{"formula": "adsorbed CCHC(CHC)CHC on Co(0001)", "xc": "rev-vdW-DF2", "shortest bond from adsorbate C to surface Co [Å]": 1.83, "longest C-C bond length within the adsorbate [Å]": 1.48}